Calculations on the point defect Mg_Na in cubic NaO3Cl (on 1 of 8 sublattice sites) with SevenNet-0 (machine-learned potential) yield an energy of substitution of -1.40 eV.
Calculations on the point defect Cd_Zn in VNi2Zn [P4/mmm, #123] (on 1 of 8 sublattice sites) with AM05 (remark: doubtful: it includes the strain energy of another functional's geometry) yield an energy of substitution of 1.08 eV.
With HSE06, we obtain for the point defect Al_Cd (site 3 of 4) in Cd2SeTe [Cm, #8] (on 1 of 16 sublattice sites) an energy of substitution of 0.84 eV.
With PBEsol, we obtain for the point defect Cl_B in tetragonal Cr2B (on 1 of 8 sublattice sites) an energy of substitution of 3.87 eV.
Calculations on Ge substituting for Al in β1-Cu3Al [Fm-3m] (1 in 8) with r²SCAN (remark: doubtful) yield an energy of substitution of 1.01 eV.
With PBEsol, we obtain for Hg substituting for Zn in Fr2ZnSe2 [Ibam] (1 in 6) an energy of substitution of 0.88 eV.
Calculations on the point defect Fe_Cd in chalcopyrite CdSnAs2 (on 1 of 8 sublattice sites) with HSE06 yield an energy of substitution of 0.33 eV.
Calculations on Al substituting for Pt in Sc4RhPt2Pd [R-3m] (1 in 8) with HSE06 yield an energy of substitution of 1.81 eV.